Computed values

According to r2SCAN, orthorhombic Ti<sub>2</sub>DyNaO<sub>6</sub> (Pmn2<sub>1</sub>, orthorhombic) has a rigidity modulus of 87 GPa and a Young's modulus of 223 GPa. According to r2SCAN, tetragonal ordered Rb<sub>0.5</sub>Li<sub>0.5</sub>MnAs (P4/nmm, tetragonal) has a rigidity modulus of 22 GPa and a Young's modulus of 53 GPa. At the r²SCAN+rVV10 level, trigonal Be<sub>2</sub>PoTe (P3m1, trigonal) shows a rigidity modulus of 38 GPa and a Young's modulus of 94 GPa. According to r2SCAN, tetragonal In<sub>12</sub>Tl<sub>2</sub>Mg<sub>5</sub>Si<sub>5</sub>As<sub>4</sub>P<sub>20</sub> (I-4, tetragonal) has a rigidity modulus of 33 GPa and a Young's modulus of 86 GPa. According to r²SCAN+rVV10, tetragonal Sn<sub>3</sub>AgK<sub>3</sub>Se<sub>8</sub> (P4/nbm, tetragonal) has a rigidity modulus of 13 GPa and a Young's modulus of 32 GPa. According to r2SCAN, tetragonal Ga<sub>2</sub>Ir<sub>2</sub>Ru<sub>2</sub>CsAs<sub>2</sub> (P-4m2, tetragonal) has a rigidity modulus of 45 GPa and a Young's modulus of 110 GPa. According to r2SCAN, orthorhombic MgLa<sub>2</sub>Si<sub>2</sub> (Immm, orthorhombic) has a rigidity modulus of 41 GPa and a Young's modulus of 101 GPa. At the r2SCAN level, orthorhombic Pd<sub>2</sub>Rb (Cmcm, orthorhombic) shows a rigidity modulus of 20 GPa and a Young's modulus of 54 GPa. At the r2SCAN level, MgPd2Ga (I4/mmm) shows a rigidity modulus of 34 GPa and a Young's modulus of 94 GPa. At the r²SCAN+rVV10 level, Ag2GeTeO6 (R3) shows a rigidity modulus of 19 GPa and a Young's modulus of 55 GPa. At the r2SCAN level, NaGd2Os5Si5 (P4/nmm) shows a rigidity modulus of 62 GPa and a Young's modulus of 156 GPa. According to r2SCAN, tetragonal Zr<sub>2</sub>Ge<sub>2</sub>PS (P4/nmm, tetragonal) has a rigidity modulus of 78 GPa and a Young's modulus of 195 GPa.